Calculated properties

formula	system	theory	remark	result
hydroxylated α-Al2O3(0001), with 15.3 bridging OH per nm²	those unreacted O-H bonds that were held in place (16 per cell) around the step O-H* + Ru(EtCp)2 → O-Ru(EtCp)* + EtCpH, 1.4 nm² cell	finite-field PBEsol	not checked against measurements; each bond is taken as a local mode	summed infrared intensity of their stretches (before the step, field normal to the surface) 96 km/mol
β-Si3N4(0001) covered with NH2 (6.0 nm⁻²) and NH (6.0 nm⁻²)	those unreacted N-H bonds that were held in place (23 per cell) around the step N-H* + SiMe3Cl → N-SiMe3* + HCl, 1.5 nm² cell	finite-field PBEsol	not checked against measurements; the product may have lower forms; each bond is taken as a local mode	summed infrared intensity of their stretches (after the step, field normal to the surface) 218 km/mol